Computed values

According to r²SCAN, an O atom (bonded to 1 Ga and 3 Zn; 2.74 Å from the defect) at an O vacancy holding one H (charge +1; as H on metal; the missing O was bonded to 1 In, 1 Ga and 1 Zn; nearest metals Ga at 1.7 Å, Zn at 2.1 Å, In at 2.3 Å, Zn at 2.8 Å and Zn at 3.0 Å) in amorphous InGaZnO4 (remark: such values missed their lab check; a learned potential made the glass) has an electric quadrupole coupling constant C_Q of the O-17 nucleus of -2.70 MHz and a η (EFG) of 0.77.
At the LAK on r2SCAN geometries level, an O atom (bonded to 1 Ga and 2 Zn at 1.88 to 1.96 Å) in amorphous 1:3:6 indium-gallium-zinc oxide (pristine, quenched model 3) (remark: such values missed their lab check; a learned potential made the glass) shows an electric quadrupole coupling constant C_Q of the O-17 nucleus of 2.10 MHz.
At the r²SCAN level, an O atom (bonded to 2 In and 2 Zn at 1.98 to 2.49 Å) in amorphous In-Zn oxide (In:Zn = 1:2) (defect-free, quenched sample 2) (remark: such values missed their lab check; a learned potential made the glass) shows an electric quadrupole coupling constant C_Q of the O-17 nucleus of -2.47 MHz and a η (EFG) of 0.41.
According to HSE06 on r2SCAN geometries, an O atom (bonded to 4 In; 3.27 Å from the defect) at an O vacancy (charge 0; the missing O was bonded to 3 In; nearest metals In at 1.7 Å, In at 2.0 Å, In at 2.6 Å, Zn at 3.3 Å and In at 3.6 Å) in amorphous 3:1:1 indium-gallium-zinc oxide (remark: such values missed their lab check; a learned potential made the glass) has an electric quadrupole coupling constant C_Q of the O-17 nucleus of -2.36 MHz.
At the HSE06 on r2SCAN geometries level, an O atom (bonded to 2 In and 1 Ga; 2.80 Å from the defect) at interstitial H (charge -1; as H on metal; nearest metals In at 1.8 Å, In at 2.0 Å, Ga at 2.8 Å, In at 3.0 Å and Ga at 3.7 Å) in amorphous In-Ga oxide (In:Ga = 3:1) (remark: such values missed their lab check; a learned potential made the glass; usually not the lowest form at this charge) shows an electric quadrupole coupling constant C_Q of the O-17 nucleus of 4.87 MHz.
According to HSE06 on r2SCAN geometries, an O atom (bonded to 3 Zn at 1.90 to 1.94 Å) in amorphous 2:1:2 indium-gallium-zinc oxide (pristine, quenched model 3) (remark: such values missed their lab check; a learned potential made the glass) has an electric quadrupole coupling constant C_Q of the O-17 nucleus of 3.10 MHz.
At the r²SCAN level, an O atom (neighbours Zn at 1.87 Å (which has 4 O), Zn at 2.07 Å (4 O), In at 2.10 Å (5 O), Zn at 2.44 Å (5 O); 3.99 Å from the defect) at an O vacancy (charge 0; the missing O was bonded to 1 Ga and 2 Zn; nearest metals Ga at 1.5 Å, Zn at 1.7 Å, Zn at 1.7 Å, Zn at 3.4 Å and Zn at 3.4 Å) in amorphous 1:1:4 indium-gallium-zinc oxide (remark: such values missed their lab check; a learned potential made the glass) shows an electric quadrupole coupling constant C_Q of the O-17 nucleus of 2.91 MHz and a η (EFG) of 0.60.